Formula & Symmetry & Functional & Bulk modulus B [GPa] \\
\hline
Hf3TaN & Pm-3m & r²SCAN & 176 \\